Calculated properties

r2SCAN gives PtGeSe (P21/c) a permittivity at 633 nm (ε1) of 27 and a permittivity at 633 nm (ε2) of 18. r2SCAN gives trigonal FeTi₃S₆ (P3̄1c, #163) a states at the Fermi level per eV per atom of its element (Fe 3d) of 0.21, a states at the Fermi level per eV per atom of its element (Ti 3d) of 0.26 and a states at the Fermi level per eV per atom of its element (S 3p) of 0.026. r2SCAN gives tetragonal Hf₂TaNi (P4/mmm, #123) a states at the Fermi level of 0.67 per eV per atom. r²SCAN+rVV10 gives CO2 (P42/mnm) a bulk modulus of 11 GPa. Measurements on CO2 (I, Pa-3) find a bulk modulus of 6.1 GPa. r2SCAN predicts that monoclinic K₃NpO₄ (P2/c, #13) has an electron density of states mass of 13 m_e, an effective density of conduction states at 300 K of 1.2e+21 per cm³, a distance to the next conduction band of its spin of 0.00 eV, a distance to the conduction bottom of the other spin of 0.49 eV, a hole mass of 22 m_e and a hole density of states mass of 13 m_e. r2SCAN gives hexagonal YAu₄Zn₆ (P6̄m2, #187) an energy of formation of -0.39 eV/atom. r2SCAN predicts that rhombohedral Mg₂Cu₃Si (R3̄m, #166) has a bulk modulus of 111 GPa. r2SCAN gives triclinic V₂Te₃ (P1̄, #2) a net moment of 0.81 μB/atom.